{"compound": "Co-Pt-Zn compound CoPt₄Zn", "space_group": "P4/mmm, tetragonal", "system": "(110) surface plane, 3.9-Å-thick slab", "method": "DFT (PBEsol)", "net magnetic moment [μB/atom]": 0.45}
{"compound": "Fe₅Si (iron silicide)", "space_group": "Cmmm, orthorhombic", "system": "(010) surface plane, 11.8-Å-thick slab", "method": "N12", "net magnetic moment [μB/atom]": 1.49}
{"compound": "MgMnIn₄S₈ (magnesium manganese indium sulfide)", "space_group": "R3m, rhombohedral", "method": "SCAN+rVV10", "net magnetic moment [μB/atom]": 0.36}
{"compound": "Co-Ni-Ag compound Co₂NiAg", "space_group": "I4/mmm, tetragonal", "system": "(100) surface plane, 5.4-Å-thick slab", "method": "hybrid DFT (HSE06)", "net magnetic moment [μB/atom]": 1.22}
{"compound": "FeCo₄Ge (iron cobalt germanide)", "space_group": "C2/m, monoclinic", "method": "DFT (PBEsol)", "net magnetic moment [μB/atom]": 1.23}
{"compound": "Ba3IrO6", "system": "(010) film, about 12 Å thick (on the ordered crystal's own axes), with Se for the outermost O", "method": "hybrid DFT (HSE06)", "net magnetic moment [μB/atom]": 0.20}
{"compound": "Heusler MnRh₂Al (110)", "system": "4.2-Å-thick slab", "method": "optB86b-vdW", "net magnetic moment [μB/atom]": 1.10}
{"compound": "Co2PdNi2", "space_group": "R-3m", "system": "(10-11) surface, 8.8 Å film", "method": "DFT-LDA", "net magnetic moment [μB/atom]": 1.00}
{"compound": "UCuPO (100)", "space_group": "P4/nmm, tetragonal", "system": "3.7-Å-thick slab", "method": "DFT (PBEsol)", "net magnetic moment [μB/atom]": 0.50}
{"compound": "Yb-Gd-In compound YbGd₂In₃", "space_group": "P3̄m1, trigonal", "method": "HSE03", "net magnetic moment [μB/atom]": 2.46}
{"compound": "EuAg₂Si₂ (europium silver silicide)", "space_group": "Fmmm, orthorhombic", "method": "DFT (PBEsol)", "net magnetic moment [μB/atom]": 1.35}
{"compound": "MnFeAs (manganese iron arsenide)", "space_group": "P6̄2m, hexagonal", "system": "(101̄0) surface plane, 16.1-Å-thick slab", "method": "hybrid DFT (HSE06)", "net magnetic moment [μB/atom]": 2.06}
{"compound": "Sc₂FeC₂ (scandium iron carbide)", "space_group": "C2/m, monoclinic", "system": "(010) surface plane, 9.2-Å-thick slab", "method": "hybrid DFT (HSE06)", "net magnetic moment [μB/atom]": 0.59}
{"compound": "RhAg2F8", "space_group": "C2/m", "system": "(100) surface, 9.6 Å film", "method": "hybrid DFT (HSE06)", "net magnetic moment [μB/atom]": 0.27}
{"compound": "KAgReBr₆ (potassium silver rhenium bromide)", "space_group": "P312, trigonal", "method": "DFT (PBEsol)", "net magnetic moment [μB/atom]": 0.33}
{"compound": "Cs₂UI₆ (cesium uranium iodide)", "space_group": "Fm3̄m, cubic", "method": "hybrid DFT (HSE06)", "net magnetic moment [μB/atom]": 0.22}
{"compound": "LaCoAs₂ (lanthanum cobalt arsenide)", "space_group": "P4/nmm, tetragonal", "system": "(101) surface plane, 10.9-Å-thick slab", "method": "DFT (r2SCAN)", "remark": "doubtful: the cells may be in different spin or electronic states, so their differences needn't come from the stated change", "net magnetic moment [μB/atom]": 0.09}
{"compound": "Sc-Co-Ga compound Sc₂Co₃Ga", "space_group": "P6₃/mmc, hexagonal", "system": "(101̄0) surface plane, 12.9-Å-thick slab", "method": "DFT (PBEsol)", "net magnetic moment [μB/atom]": 0.12}
{"compound": "Ti-Mn-Rh-Co compound TiMnRhCo", "space_group": "F4̄3m, cubic", "method": "DFT (r2SCAN)", "net magnetic moment [μB/atom]": 1.24}
{"compound": "Tb2BiO2", "space_group": "I4/mmm", "system": "(101) surface, 3.7 Å film", "method": "DFT (r2SCAN)", "net magnetic moment [μB/atom]": 2.35}
{"compound": "V-Mn-Ru-Co compound VMnRuCo", "space_group": "F4̄3m, cubic", "method": "DFT (r2SCAN)", "net magnetic moment [μB/atom]": 1.24}
{"compound": "V-Fe-Pt compound V₂FePt₃", "space_group": "Cmmm, orthorhombic", "method": "DFT (r2SCAN)", "remark": "not the ground state", "net magnetic moment [μB/atom]": 0.48}
{"compound": "EuCa2Pb4", "space_group": "Immm", "method": "DFT (PBEsol)", "net magnetic moment [μB/atom]": 1.00}
{"compound": "CaRuO₃ (calcium ruthenium oxide)", "system": "(001)-oriented film, approximately 8 Å thick", "method": "HSE03", "net magnetic moment [μB/atom]": 0.40}